Simulation summary

When MgLaPd<sub>2</sub>Al (#129) is calculated with PBEsol, the volume per atom is 20.2 Å³/atom.